Calculated properties

Au on Hf's site in monoclinic HfO2 (P21/c) (charge 0, spin 1/2, about C1 symmetry, nucleus: O with 3 Hf at 2.07 to 2.15 Å, 2.7 Å from the atom with the most spin) was studied in HSE06 hybrid DFT (remark: this charge is never the stable one), where its isotropic ¹⁷O HFCC equals -3.04 MHz, its anisotropic part b of the ¹⁷O hyperfine interaction (A∥ = a_iso + 2b) equals -3.77 MHz, its ¹⁷O quadrupole coupling constant equals 1.15 MHz, its EFG asymmetry parameter η equals 0.48, its site spin magnetisation (Voronoi-cell integration) equals 0.019 electrons and its atomic s spin population ρs (PAW sphere) equals 0.001 electrons.
C on Si's site next to interstitial Cu in α-quartz SiO2 (P3221) (charge +2, spin 1/2, about C1 symmetry, nucleus: O with 2 Si at 1.63 to 1.65 Å, 2.41 Å from the atom with the most spin) was studied in DD-PBE0 on HSE06 geometries, where its isotropic ¹⁷O HFCC equals -13.9 MHz, its anisotropic part b of the ¹⁷O hyperfine interaction (A∥ = a_iso + 2b) equals -3.96 MHz, its ¹⁷O quadrupole coupling constant equals -4.82 MHz and its site spin magnetisation (Voronoi-cell integration) equals 0.018 electrons.
Within HSE06 hybrid DFT, interstitial hydrogen complexed with an oxygen monovacancy (Hᵢ–V(O)) in α-Al₂O₃ (charge 0, spin 1/2, about C1 symmetry, nucleus: O with 4 Al at 1.85 to 1.96 Å, 1.87 Å from the atom with the most spin) (remark: this charge is never the stable one) is found to have an isotropic ¹⁷O HFCC of -42.6 MHz, an anisotropic part b of the ¹⁷O hyperfine interaction (A∥ = a_iso + 2b) of -3.72 MHz, a ¹⁷O quadrupole coupling constant of 2.34 MHz, an EFG asymmetry parameter η of 0.50, a site spin magnetisation (Voronoi-cell integration) of 0.030 electrons and an atomic s spin population ρs (PAW sphere) of 0.004 electrons.
Ti on Zr's site in monoclinic ZrO2 (P21/c) (charge +2, spin 1, about C1 symmetry, nucleus: O with 1 Ti at 2.11 Å and 2 Zr at 2.27 to 2.33 Å, with the most spin) was studied in HSE06 hybrid DFT (remark: a lower, rearranged state exists), where its isotropic ¹⁷O HFCC equals -23.8 MHz, its anisotropic part b of the ¹⁷O hyperfine interaction (A∥ = a_iso + 2b) equals -62.4 MHz, its ¹⁷O quadrupole coupling constant equals -14.0 MHz, its EFG asymmetry parameter η equals 0.27, its site spin magnetisation (Voronoi-cell integration) equals 0.850 electrons and its atomic s spin population ρs (PAW sphere) equals 0.012 electrons.
Pt on Zn's site in wurtzite ZnO (P63mc) (charge +2, spin 1, about C3v symmetry, nucleus: O with 4 Zn at 1.94 to 1.98 Å, 4.97 Å from the atom with the most spin, mean of 6 alike) was studied in DD-PBE0 on HSE06 geometries (remark: the ground state is unsure), where its isotropic ¹⁷O HFCC equals -1.46 MHz, its anisotropic part b of the ¹⁷O hyperfine interaction (A∥ = a_iso + 2b) equals -0.84 MHz, its ¹⁷O quadrupole coupling constant equals -0.38 MHz and its site spin magnetisation (Voronoi-cell integration) equals 0.009 electrons.